a mean-field microkinetic model on RPBE//rev-vdW-DF2 (worse than guessing on published processes) run on thermal ALD of Ir on Ir(111) using Ir(acac)(CO)2 and O2, doses: 10 Pa for 2 s then 100 Pa for 10 s, with 5 s purges, acac: acetylacetonate (remark: this model missed its lab check; the model has no sink for the precursor's carbon, so any that stays limits growth; etching; that may be false, as this functional puts deposition too far uphill; etching may be this functional's error) finished: net Ir gain per ALD cycle at a substrate temperature of 300 °C = -12000 atoms/nm², net Ir gain per ALD cycle at a substrate temperature of 400 °C = -49000 atoms/nm²